Calculated properties

crystal; symmetry; method; ΔEf [eV/atom]
Ga4SnO8; C2/m; r2SCAN; -2.0